{"compound": "Sr + Pb system (two neutral atoms in free space)", "system": "lowest electronic state found, relative to the separate atoms", "method": "scalar-relativistic ωB97M-V", "remark": "not checked against measurements; lacks spin-orbit coupling, which matters here", "interaction energy (1.8 Å apart) [eV]": 14.69, "interaction energy (2 Å apart) [eV]": 7.333, "interaction energy (2.2 Å apart) [eV]": 3.729, "interaction energy (2.4 Å apart) [eV]": 1.586, "interaction energy (2.6 Å apart) [eV]": 0.170, "interaction energy (2.8 Å apart) [eV]": -0.553}
{"compound": "Rh + Cs system (two neutral atoms in free space)", "system": "lowest electronic state found, relative to the separate atoms", "method": "scalar-relativistic Hartree-Fock", "remark": "not checked against measurements", "interaction energy (1.4 Å apart) [eV]": 47.63, "interaction energy (1.5 Å apart) [eV]": 30.93, "interaction energy (1.6 Å apart) [eV]": 20.14, "interaction energy (1.8 Å apart) [eV]": 8.723, "interaction energy (2 Å apart) [eV]": 4.284, "interaction energy (2.2 Å apart) [eV]": 2.309}
{"compound": "V + Y system (two neutral atoms in free space)", "system": "lowest electronic state found, relative to the separate atoms", "method": "scalar-relativistic Hartree-Fock", "remark": "not checked against measurements", "interaction energy (1.2 Å apart) [eV]": 52.88, "interaction energy (1.3 Å apart) [eV]": 35.50, "interaction energy (1.4 Å apart) [eV]": 24.03, "interaction energy (1.5 Å apart) [eV]": 16.55, "interaction energy (1.6 Å apart) [eV]": 11.61, "interaction energy (1.8 Å apart) [eV]": 5.961}
{"compound": "Be + Rb system (two neutral atoms in free space)", "system": "lowest electronic state found, relative to the separate atoms", "method": "scalar-relativistic LDA", "remark": "not checked against measurements", "interaction energy (1.4 Å apart) [eV]": 10.01, "interaction energy (1.5 Å apart) [eV]": 7.425, "interaction energy (1.6 Å apart) [eV]": 5.667, "interaction energy (1.8 Å apart) [eV]": 3.471, "interaction energy (2 Å apart) [eV]": 2.128, "interaction energy (2.2 Å apart) [eV]": 1.239}
{"compound": "N + W system (two neutral atoms in free space)", "system": "lowest electronic state found, relative to the separate atoms", "method": "scalar-relativistic Hartree-Fock", "remark": "not checked against measurements; lacks spin-orbit coupling, which matters here", "interaction energy (1.4 Å apart) [eV]": 1.890, "interaction energy (1.5 Å apart) [eV]": -0.062}
{"compound": "Nb + Pd system (two neutral atoms in free space)", "system": "lowest electronic state found, relative to the separate atoms", "method": "scalar-relativistic ωB97M-V", "remark": "not checked against measurements", "interaction energy (1.3 Å apart) [eV]": 44.01, "interaction energy (1.4 Å apart) [eV]": 26.34, "interaction energy (1.5 Å apart) [eV]": 15.31, "interaction energy (1.6 Å apart) [eV]": 8.477, "interaction energy (1.8 Å apart) [eV]": 1.756, "interaction energy (2 Å apart) [eV]": -0.768}
{"compound": "Pd + Ta system (two neutral atoms in free space)", "system": "lowest electronic state found, relative to the separate atoms", "method": "scalar-relativistic MP2", "remark": "not checked against measurements; lacks spin-orbit coupling, which matters here", "interaction energy (1.8 Å apart) [eV]": -0.135}
{"compound": "an isolated pair of neutral In and Re atoms", "system": "lowest electronic state found, relative to the separate atoms", "method": "scalar-relativistic PBE0", "remark": "not checked against measurements; lacks spin-orbit coupling, which matters here", "interaction energy (1.1 Å apart) [eV]": 179.4, "interaction energy (1.2 Å apart) [eV]": 117.7, "interaction energy (1.3 Å apart) [eV]": 78.00, "interaction energy (1.4 Å apart) [eV]": 51.91, "interaction energy (1.5 Å apart) [eV]": 34.54, "interaction energy (1.6 Å apart) [eV]": 22.92}
{"compound": "He + Mn system (two neutral atoms in free space)", "system": "lowest electronic state found, relative to the separate atoms", "method": "scalar-relativistic LDA", "remark": "not checked against measurements", "interaction energy (1.2 Å apart) [eV]": 4.525, "interaction energy (1.3 Å apart) [eV]": 3.221, "interaction energy (1.4 Å apart) [eV]": 2.170, "interaction energy (1.5 Å apart) [eV]": 1.523, "interaction energy (1.6 Å apart) [eV]": 1.117, "interaction energy (1.8 Å apart) [eV]": 0.672}
{"compound": "Fe + Ta system (two neutral atoms in free space)", "system": "lowest electronic state found, relative to the separate atoms", "method": "scalar-relativistic ωB97M-V", "remark": "not checked against measurements", "interaction energy (0.7 Å apart) [eV]": 674.7, "interaction energy (0.8 Å apart) [eV]": 371.5, "interaction energy (0.9 Å apart) [eV]": 210.1}
{"compound": "an isolated pair of neutral Be and Cs atoms", "system": "lowest electronic state found, relative to the separate atoms", "method": "scalar-relativistic r²SCAN", "remark": "not checked against measurements", "interaction energy (0.9 Å apart) [eV]": 86.45, "interaction energy (1 Å apart) [eV]": 60.58, "interaction energy (1.1 Å apart) [eV]": 42.68, "interaction energy (1.2 Å apart) [eV]": 29.97, "interaction energy (1.3 Å apart) [eV]": 20.98, "interaction energy (1.4 Å apart) [eV]": 14.71}
{"compound": "S + Ti system (two neutral atoms in free space)", "system": "lowest electronic state found, relative to the separate atoms", "method": "scalar-relativistic PBE0", "remark": "not checked against measurements", "interaction energy (0.45 Å apart) [eV]": 1040.2, "interaction energy (0.5 Å apart) [eV]": 779.6, "interaction energy (0.6 Å apart) [eV]": 466.6, "interaction energy (0.7 Å apart) [eV]": 298.0, "interaction energy (0.8 Å apart) [eV]": 186.3, "interaction energy (0.9 Å apart) [eV]": 113.3}
{"compound": "Mg + Cd system (two neutral atoms in free space)", "system": "lowest electronic state found, relative to the separate atoms", "method": "scalar-relativistic ωB97M-V", "remark": "not checked against measurements", "interaction energy (1.8 Å apart) [eV]": 5.866, "interaction energy (2 Å apart) [eV]": 3.251, "interaction energy (2.2 Å apart) [eV]": 1.796, "interaction energy (2.4 Å apart) [eV]": 0.972, "interaction energy (2.6 Å apart) [eV]": 0.505, "interaction energy (2.8 Å apart) [eV]": 0.243}
{"compound": "Se + Mo system (two neutral atoms in free space)", "system": "lowest electronic state found, relative to the separate atoms", "method": "scalar-relativistic LDA", "remark": "not checked against measurements", "interaction energy (1.3 Å apart) [eV]": 42.64, "interaction energy (1.4 Å apart) [eV]": 25.63, "interaction energy (1.5 Å apart) [eV]": 14.23, "interaction energy (1.6 Å apart) [eV]": 6.822, "interaction energy (1.8 Å apart) [eV]": -0.907, "interaction energy (2 Å apart) [eV]": -3.717}
{"compound": "an isolated pair of neutral Ag and Ba atoms", "system": "lowest electronic state found, relative to the separate atoms", "method": "scalar-relativistic MP2", "remark": "not checked against measurements; less sure, as one determinant describes the pair poorly", "interaction energy (1.6 Å apart) [eV]": 21.66}
{"compound": "Cl + Hf system (two neutral atoms in free space)", "system": "lowest electronic state found, relative to the separate atoms", "method": "scalar-relativistic ωB97M-V", "remark": "not checked against measurements", "interaction energy (0.7 Å apart) [eV]": 535.0, "interaction energy (0.8 Å apart) [eV]": 329.4, "interaction energy (0.9 Å apart) [eV]": 205.6}
{"compound": "Sc + Fe system (two neutral atoms in free space)", "system": "lowest electronic state found, relative to the separate atoms", "method": "scalar-relativistic LDA", "remark": "not checked against measurements", "interaction energy (1.8 Å apart) [eV]": -4.743}
{"compound": "Rh + Os system (two neutral atoms in free space)", "system": "lowest electronic state found, relative to the separate atoms", "method": "scalar-relativistic CCSD(T)", "remark": "not checked against measurements; lacks spin-orbit coupling, which matters here", "interaction energy (1.8 Å apart) [eV]": 0.720}
{"compound": "F + Hg system (two neutral atoms in free space)", "system": "lowest electronic state found, relative to the separate atoms", "method": "scalar-relativistic Hartree-Fock", "remark": "not checked against measurements", "interaction energy (0.6 Å apart) [eV]": 611.2, "interaction energy (0.7 Å apart) [eV]": 355.8, "interaction energy (0.8 Å apart) [eV]": 215.5, "interaction energy (0.9 Å apart) [eV]": 133.5, "interaction energy (1 Å apart) [eV]": 83.61, "interaction energy (1.1 Å apart) [eV]": 52.54}
{"compound": "Li + Cd system (two neutral atoms in free space)", "system": "lowest electronic state found, relative to the separate atoms", "method": "scalar-relativistic PBE0", "remark": "not checked against measurements", "interaction energy (0.8 Å apart) [eV]": 76.52, "interaction energy (0.9 Å apart) [eV]": 49.13, "interaction energy (1 Å apart) [eV]": 32.12, "interaction energy (1.1 Å apart) [eV]": 21.57, "interaction energy (1.2 Å apart) [eV]": 14.89, "interaction energy (1.3 Å apart) [eV]": 10.54}
{"compound": "Mg + Zn system (two neutral atoms in free space)", "system": "lowest electronic state found, relative to the separate atoms", "method": "scalar-relativistic PBE0", "remark": "not checked against measurements", "interaction energy (3 Å apart) [eV]": -0.027}
{"compound": "Tc + Au system (two neutral atoms in free space)", "system": "lowest electronic state found, relative to the separate atoms", "method": "scalar-relativistic ωB97M-V", "remark": "not checked against measurements", "interaction energy (0.9 Å apart) [eV]": 425.3, "interaction energy (1 Å apart) [eV]": 259.4, "interaction energy (1.1 Å apart) [eV]": 161.2, "interaction energy (1.2 Å apart) [eV]": 101.6, "interaction energy (1.3 Å apart) [eV]": 64.78, "interaction energy (1.4 Å apart) [eV]": 41.69}
{"compound": "an isolated pair of neutral Ca and Hf atoms", "system": "lowest electronic state found, relative to the separate atoms", "method": "scalar-relativistic LDA", "remark": "not checked against measurements", "interaction energy (0.3 Å apart) [eV]": 8222.3, "interaction energy (0.35 Å apart) [eV]": 5476.0, "interaction energy (0.4 Å apart) [eV]": 3756.2, "interaction energy (0.45 Å apart) [eV]": 2619.5, "interaction energy (0.5 Å apart) [eV]": 1867.6, "interaction energy (0.6 Å apart) [eV]": 1020.2}
{"compound": "Ru + Os system (two neutral atoms in free space)", "system": "lowest electronic state found, relative to the separate atoms", "method": "scalar-relativistic CCSD(T)", "remark": "not checked against measurements; lacks spin-orbit coupling, which matters here", "interaction energy (1.1 Å apart) [eV]": 140.5, "interaction energy (1.2 Å apart) [eV]": 83.31, "interaction energy (1.3 Å apart) [eV]": 48.16, "interaction energy (1.4 Å apart) [eV]": 26.69, "interaction energy (1.5 Å apart) [eV]": 13.73, "interaction energy (1.6 Å apart) [eV]": 5.983}
{"compound": "N + Ba system (two neutral atoms in free space)", "system": "lowest electronic state found, relative to the separate atoms", "method": "scalar-relativistic ωB97M-V", "remark": "not checked against measurements", "interaction energy (1.1 Å apart) [eV]": 38.56, "interaction energy (1.2 Å apart) [eV]": 21.85, "interaction energy (1.3 Å apart) [eV]": 11.71, "interaction energy (1.4 Å apart) [eV]": 5.638, "interaction energy (1.5 Å apart) [eV]": 2.025, "interaction energy (1.6 Å apart) [eV]": -0.121}
{"compound": "an isolated pair of neutral Cl and Ta atoms", "system": "lowest electronic state found, relative to the separate atoms", "method": "scalar-relativistic LDA", "remark": "not checked against measurements", "interaction energy (0.7 Å apart) [eV]": 538.2, "interaction energy (0.8 Å apart) [eV]": 328.0, "interaction energy (0.9 Å apart) [eV]": 201.6}
{"compound": "Y + Pb system (two neutral atoms in free space)", "system": "lowest electronic state found, relative to the separate atoms", "method": "scalar-relativistic Hartree-Fock", "remark": "not checked against measurements", "interaction energy (0.8 Å apart) [eV]": 738.7, "interaction energy (0.9 Å apart) [eV]": 457.5, "interaction energy (1 Å apart) [eV]": 292.4}
{"compound": "an isolated pair of neutral Cl and Cd atoms", "system": "lowest electronic state found, relative to the separate atoms", "method": "scalar-relativistic LDA", "remark": "not checked against measurements; the basis may hold a barely bound electron too tightly", "interaction energy (0.45 Å apart) [eV]": 1987.9}
{"compound": "As + Hf system (two neutral atoms in free space)", "system": "lowest electronic state found, relative to the separate atoms", "method": "scalar-relativistic ωB97M-V", "remark": "not checked against measurements; lacks spin-orbit coupling, which matters here", "interaction energy (1 Å apart) [eV]": 184.3, "interaction energy (1.1 Å apart) [eV]": 117.0, "interaction energy (1.2 Å apart) [eV]": 75.00, "interaction energy (1.3 Å apart) [eV]": 48.36, "interaction energy (1.4 Å apart) [eV]": 31.24, "interaction energy (1.5 Å apart) [eV]": 19.43}
{"compound": "Fe + Sr system (two neutral atoms in free space)", "system": "lowest electronic state found, relative to the separate atoms", "method": "scalar-relativistic r²SCAN", "remark": "not checked against measurements", "interaction energy (0.25 Å apart) [eV]": 10125.6, "interaction energy (0.3 Å apart) [eV]": 6715.2, "interaction energy (0.35 Å apart) [eV]": 4452.2, "interaction energy (0.4 Å apart) [eV]": 3068.9, "interaction energy (0.45 Å apart) [eV]": 2202.0, "interaction energy (0.5 Å apart) [eV]": 1614.2}
{"compound": "an isolated pair of neutral Ti and Pb atoms", "system": "lowest electronic state found, relative to the separate atoms", "method": "scalar-relativistic PBE0", "remark": "not checked against measurements", "interaction energy (0.7 Å apart) [eV]": 768.8, "interaction energy (0.8 Å apart) [eV]": 463.2, "interaction energy (0.9 Å apart) [eV]": 291.8}
{"compound": "Rb + Re system (two neutral atoms in free space)", "system": "lowest electronic state found, relative to the separate atoms", "method": "scalar-relativistic CCSD(T)", "remark": "not checked against measurements; lacks spin-orbit coupling, which matters here", "interaction energy (1.8 Å apart) [eV]": 8.611, "interaction energy (2.2 Å apart) [eV]": 2.467, "interaction energy (2.4 Å apart) [eV]": 1.373}